Computed values

Au$_{5}$Pd$_{4}$ [I4/mmm], (1 1 0) surface, d$_{slab}$ = 12.0 Å; LDA; work function: 5.66 eV
Co$_{6}$Nb$_{2}$Ta$_{5}$ [R$\bar{3}$m], (10$\bar{1}$1) surface, d$_{slab}$ = 8.4 Å; HSE06; work function: 4.14 eV
Ca$_{2}$InZn$_{3}$ [Cm], (0 1 0) surface, d$_{slab}$ = 6.8 Å; r2SCAN+D3(BJ)-ATM; work function: 3.68 eV
C$_{6}$Hf$_{2}$Ta$_{3}$V [C2/m], (1 0 0) surface, d$_{slab}$ = 14.1 Å; HSE06; work function: 3.36 eV
Np$_{2}$Se$_{5}$ [P4$_{2}$/nmc], (0 0 1) surface, d$_{slab}$ = 5.2 Å; r²SCAN (remark: doubtful); work function: 4.73 eV
AuIn$_{4}$Ti$_{5}$ [P4/mmm], (1 0 1) surface, d$_{slab}$ = 11.7 Å; OFR2; work function: 3.71 eV
Cr$_{2}$V$_{3}$W$_{3}$ [Immm], (0 1 0) surface, d$_{slab}$ = 6.4 Å; GAM; work function: 4.65 eV
AsFe$_{3}$ [P6$_{3}$/mmc], (0001) surface, d$_{slab}$ = 10.5 Å; GGA-PBEsol; work function: 4.66 eV
Ti5NbAl6 [Immm], (001) surface, 17.8 Å film; HSE06; work function: 4.05 eV
Nb$_{3}$TaTi$_{2}$ [P$\bar{1}$], (0 1 0) surface, d$_{slab}$ = 16.0 Å; r²SCAN; work function: 3.67 eV
CHf$_{4}$N [I4$_{1}$md], (1 0 0) surface, d$_{slab}$ = 11.3 Å; LDA; work function: 3.17 eV
AlNbTiW [F$\bar{4}$3m], (1 1 0) surface, d$_{slab}$ = 6.7 Å; HSE06; work function: 4.58 eV
Al$_{3}$CuGe$_{2}$Sc$_{2}$Y [Amm2], (0 1 0) surface, d$_{slab}$ = 5.9 Å; GGA-PBEsol; work function: 3.59 eV
PtSrZn [P6$_{3}$/mmc], (11$\bar{2}$0) surface, d$_{slab}$ = 8.7 Å; HSE06 (remark: doubtful); work function: 3.13 eV
Zr2Si [I4/mmm], (100) surface, 9.7 Å film; r²SCAN; work function: 3.58 eV
GeSiSrZn$_{2}$ [I4mm], (1 0 0) surface, d$_{slab}$ = 6.5 Å; HSE06; work function: 3.86 eV
C$_{5}$HfZr$_{4}$ [I4/mmm], (1 1 0) surface, d$_{slab}$ = 9.3 Å; HISS; work function: 4.14 eV
CaLa$_{2}$Te$_{3}$ [P$\bar{3}$m1], (10$\bar{1}$0) surface, d$_{slab}$ = 3.9 Å; HSE06; work function: 3.70 eV
CeNi$_{2}$P$_{2}$ [I4/mmm], (1 0 0) surface, d$_{slab}$ = 7.8 Å; PBEsol+SOC; work function: 3.72 eV
Si$_{2}$Ta$_{2}$Ti [P4/mbm], (1 0 0) surface, d$_{slab}$ = 6.6 Å; r²SCAN; work function: 4.28 eV
Ti2CuAl4 [R3m], (11-20) surface, 7.0 Å film; r²SCAN; work function: 3.82 eV
Al$_{2}$CoNi$_{2}$, (001) surface slab, approximately 7 Å thick, indexed in the ordered unit cell, with Pt on the outermost Ni sites; r²SCAN; work function: 5.38 eV
Cu$_{3}$Rh [I4/mmm], (1 0 0) surface, d$_{slab}$ = 3.7 Å; vdW-DF3-opt1; work function: 5.09 eV
As$_{2}$BaRu$_{2}$, (101) surface slab, approximately 8 Å thick, indexed in the ordered unit cell, with Sb on the outermost As sites; r²SCAN; work function: 4.43 eV
AlFeMn [P4/nmm], (1 0 0) surface, d$_{slab}$ = 4.2 Å; PBEsol+SOC; work function: 3.92 eV
AgCuMg$_{4}$ [I422], (1 0 0) surface, d$_{slab}$ = 16.2 Å; LDA; work function: 3.70 eV
As$_{2}$BaIr$_{2}$ [I4/mmm], (1 0 0) surface, d$_{slab}$ = 8.1 Å; optB88-vdW (remark: doubtful); work function: 3.24 eV
NbNi$_{3}$, (001) surface slab, thickness: approx. 14 Å; SOGGA; work function: 4.24 eV
SiTaTe [P4/nmm], two-dimensional (2D) nanosheet, number of layers: 3; HSE06+D3(BJ); work function: 4.26 eV
Mn2IrSi [F-43m], (110) surface, 8.1 Å film; GGA-PBEsol (remark: doubtful); work function: 4.82 eV
MgSr$_{2}$Zn [P4/mmm], (1 1 0) surface, d$_{slab}$ = 13.7 Å; r²SCAN; work function: 2.71 eV
C$_{3}$Ti$_{2}$W$_{2}$ [C2/m], (1 1 0) surface, d$_{slab}$ = 8.7 Å; SCAN+rVV10; work function: 3.37 eV